crystal  space group  case  functional  remark  result
gas-phase dissociative electron attachment e⁻ + CH2=C=O → CHCO + H⁻  -  parent molecule: ketene  CCSD(T)//ωB97X-D3(BJ)  not checked against measurements  0 K thermochemical threshold energy 3.79 eV
RhSi  Pnma  B at an interstitial site, another low site, B next to 3 Rh and 4 Si, 1.66 Å from the nearest ideal Rh site  r2SCAN meta-GGA  -  B LVM energy (lowest of 3 modes, fixed host) 40 meV; B vibrational energy ħω (middle of three modes, frozen host lattice) 74 meV; ħω_max of the three B modes (fixed host) 100 meV
the gas-phase dissociative electron attachment e⁻ + TiI2 → TiI + I⁻  -  -  PBE0-D3(BJ)//ωB97X-D3(BJ)  not checked against measurements  0 K thermochemical threshold energy 0.61 eV
amorphous HfO2 with 6.7 OH per nm²  -  BCl3 adsorbed, 1.19 nm² cell  rev-vdW-DF2//r²SCAN+rVV10  not checked against measurements; includes a surface proton's move; one patch of a glass that a learned potential made  adsorption energy for molecular (undissociated) adsorption, negative if favourable -1.99 eV